Crystal, Symmetry, Functional, Computed band gap [eV]
NaCo₂S₄, P2/m, r²SCAN, 0.00